First-principles data

Within GLLB-SC, trigonal AlNO4 (space group P3121, #152) (+4.5% shear deformation between [0001] and [1-100]) is found to have a calculated VBM–CBM gap of 9.16 eV.

rhombohedral Ga2InLuO6 (space group R3, #146) (-1.6% equibiaxial strain in (0001)) was studied in revPBE+D3(BJ), where its calculated VBM–CBM gap equals 2.73 eV.

monoclinic ordered Al0.75Ga0.25P (space group Cm, #8) (+1.2% uniaxial strain parallel to [010]) was studied in LDA, where its calculated VBM–CBM gap equals 1.44 eV.

Within optB88-vdW, IrSn2 (space group Fm-3m) (at 2 GPa) is found to have a calculated VBM–CBM gap of 0.00 eV. Experiment gives IrSn2 (Fm-3m) at ambient pressure a band gap of 0 eV (a metal, no gap).

monoclinic Nb3TaC2N2 (space group C2/m, #12) was studied in PBE, where its calculated VBM–CBM gap equals 0.00 eV.

monoclinic GaYO3 (space group C2/m, #12) was studied in PBEsol, where its calculated VBM–CBM gap equals 2.86 eV.

monoclinic ordered Sn0.3125Ge0.6875 (space group Pm, #6) was studied in HSE06 (remark: doubtful: the step to a band edge, which was taken from another method's bands, may not hold here), where its calculated VBM–CBM gap equals 0.00 eV.

Within PBE0, monoclinic TiSe2O6 (space group P21/c, #14) is found to have a calculated VBM–CBM gap of 4.68 eV.

monoclinic Bi2Sn2Ni3 (space group C2/m, #12) (-1% equibiaxial strain in (010)) was studied in PBEsol, where its calculated VBM–CBM gap equals 0.00 eV.

cubic Sn2In2O7 (space group Fd-3m, #227) (at a pressure of 6 GPa) was studied in GLLB-SC, where its calculated VBM–CBM gap equals 2.34 eV.

cubic diamond (carbon) was studied in GW (G0W0@PBE), where its calculated VBM–CBM gap equals 5.46 eV. When it is measured, the band gap is 5.4 eV (diamond, 0 K).

monoclinic Ga3AlSc2N6 (space group Cm, #8) was studied in HSEsol, where its calculated VBM–CBM gap equals 3.07 eV.

monoclinic ordered Sn0.5Si0.5O2 (space group C2, #5) was studied in PBE, where its calculated VBM–CBM gap equals 2.45 eV.

trigonal MgCd3Se2Te2 (space group P3m1, #156) was studied in HSE06@PBE, where its calculated VBM–CBM gap equals 1.15 eV.

Within PBEsol, cubic ZrHfCaSrO6 (space group F-43m, #216) is found to have a calculated VBM–CBM gap of 3.45 eV.

HgZnSe2 (space group P3m1) (on the lattice of HgZnS2) was studied in WC (remark: doubtful: the gap is so narrow that the bands may be crossed or inverted), where its calculated VBM–CBM gap equals 0.05 eV.